{"formula": "gaseous B(OiPr)3", "case": "name: triisopropoxyborane", "xc": "binary-encounter-Bethe (BEB) theory on G0W0 levels//ωB97X-D3(BJ)", "remark": "not checked against measurements", "σ_ion (total, electron impact, 12 eV) [Å²]": 0.432, "σ_ion (total, electron impact, 15 eV) [Å²]": 3.09, "σ_ion (total, electron impact, 20 eV) [Å²]": 10.2, "σ_ion (total, electron impact, 30 eV) [Å²]": 21.1, "σ_ion (total, electron impact, 50 eV) [Å²]": 30.4, "σ_ion (total, electron impact, 70 eV) [Å²]": 32.7}
{"formula": "bilayer of GaSe-type In2SSe (S-In-In-Se from the bottom) on GaSe-type In2SSe (Se-In-In-S from the bottom) midway between AbbA BccB and AbbA CaaC stacking", "case": "atomic planes listed from the bottom, A/B/C for anions and a/b/c for cations", "xc": "HSE06-D3(BJ) on r2SCAN+rVV10 geometries", "remark": "not checked against measurements; sensitive to the layer spacing, which this method didn't relax", "ΔE vs. AbbA BccB stacking [meV per unit cell]": 31.69}
{"formula": "hydroxylated monoclinic ZrO2(-111) surface (4.5 bridging OH/nm²)", "case": "Cl atom (in Cl3Ti; bonded to Ti, and to Zr of the surface; Cl-Ti 2.38 Å, Cl-surface Zr 2.76 Å) of the adsorbed product of the step O-H* + TiCl4 → O-TiCl3* + HCl, adsorbed at an areal density of 0.75/nm²", "xc": "PBEsol ΔSCF on r2SCAN+rVV10 geometries", "remark": "its lab check passed, but had no case like this; the product may have lower forms", "Cl 2p3/2 binding energy (referenced to the vacuum level of the adsorbate-free surface, calibrated to one measured line) [eV]": 203.38}
{"formula": "reaction Rh(CH2CHCHCH2)(Cp)* + O* → Rh(cyclo[CCHCHCHCH])(CH2CHCHCH2)* + OH* on Rh(211) precovered with 7.9 O per nm²", "case": "in-plane cell area 1.78 nm²", "xc": "harmonic transition-state theory on optB88-vdW//rev-vdW-DF2", "remark": "the same calculation in rev-vdW-DF2 missed its lab check on clean surfaces' barriers; the layer rearranges into a higher form than its reference, and a lower one may exist; the barrier may be too high, as the path starts above the reactants' lowest state; the surface itself rearranges; may be too fast, as any rise to the separated fragments isn't counted", "log10 of the forward rate constant in site⁻¹ s⁻¹ at 200 °C and unit coverages": -5.6, "log10 of the forward rate constant in site⁻¹ s⁻¹ at 300 °C and unit coverages": -2.3, "log10 of the forward rate constant in site⁻¹ s⁻¹ at 400 °C and unit coverages": 0.0}